Simulation summary

| compound | symmetry | case | theory | remark | theoretical VBM–CBM gap [eV] | expt. |
|---|---|---|---|---|---|---|
| Sc2InSn3 | I41/amd | - | DFT-r2SCAN | - | 0.00 | - |
| Sr16Ni15IrO48 | Cm | - | r2SCANh | - | 1.48 | - |
| monoclinic Ag$_{2}$ZnSiO$_{4}$ | Pc | - | DD-RSH-CAM with spin-orbit coupling | - | 3.62 | - |
| tetragonal ordered CuIn$_{0.5}$Al$_{0.5}$Te$_{2}$ | I$\bar{4}$ | - | DD-r2SCANH with spin-orbit coupling | - | 1.55 | - |
| BiIn28Ga3O48 | P-1 | no spin | DFT-r2SCAN | - | 1.16 | - |
| AgC2S2O6F6 | P-1 | - | r2SCAN+rVV10 | - | 0.79 | - |
| γ-In$_{2}$Se$_{3}$ | - | - | DFT-HSE06 | - | 2.02 | band gap 2.0 eV (γ, approximate) |
| orthorhombic Ti$_{3}$CuN | Cmcm | - | DFT-HSE06 | - | 0.00 | - |
| rhombohedral Pb$_{4}$Ti$_{3}$TeO$_{13}$ | R3m | - | r2SCANh | - | 2.45 | - |
| RuCuGe24Si32P6 | P1, No. 1 | - | r2SCANh | - | 0.00 | - |
| rhombohedral CdIn$_{4}$As$_{4}$Se | R3m | - | HSE06 with spin-orbit coupling | - | 0.31 | - |
| rhombohedral ordered Hf$_{0.4}$Ti$_{0.6}$N | R$\bar{3}$m | - | DFT-r2SCAN | - | 0.00 | - |
| CaHo2Te2Se2 | P2/m | - | DFT-HSE06 | 4f levels left out | 1.65 | - |
| orthorhombic CaAlO(BO$_{3}$) | Ccc2 | - | DD-RSH-CAM | - | 9.24 | - |
| hexagonal Sr$_{5}$V$_{3}$O$_{13}$ | P6$_{3}$/m | - | r2SCAN+rVV10 | - | 1.88 | - |
| triclinic Y$_{6}$Bi$_{17}$CrO$_{36}$ | P1 | - | r2SCANh | - | 3.11 | - |